{"compound": "Au", "space_group": "Fm-3m", "system": "free-standing 0.48 nm thick (111) film, 2 atomic layers, 300 K, current along [10-1]", "method": "PBEsol + non-self-consistent spin-orbit coupling on rescaled r2SCAN geometries", "remark": "not checked against measurements", "Sharvin conductance per unit width with EF shifted by -0.2 eV [G₀/nm]": 5.72, "Sharvin conductance per unit width with EF shifted by -0.1 eV [G₀/nm]": 6.07, "Sharvin conductance per unit width with EF shifted by +0.1 eV [G₀/nm]": 6.31, "Sharvin conductance per unit width with EF shifted by +0.2 eV [G₀/nm]": 6.13}